Simulation summary

## RbGaP in C2/m
r²SCAN+SOC results
conduction-band effective mass: 0.25 m_0

## YInSe<sub>2</sub> in R-3m, point defect Hf<sub>Y</sub>, 1 in 7
revTPSS results
remark: doubtful: the moment doesn't fit the electron count, so bands are partly filled on this k-mesh
net spin magnetic moment per cell: 0.744 Bohr magnetons
maximum local spin moment: 0.174 Bohr magnetons

## In4GaP3As2 in Imm2, (100) surface, 4.1 Å film
DFT (r2SCAN) results
valence band maximum below the vacuum level: 5.56 eV

## Mg2YPt9 in P4/mmm, Sn substituting for Mg, 1 in 4
DFT (PBEsol) results
average DOS within approximately ±0.4 eV of the Fermi level: 0.682 states/eV per atom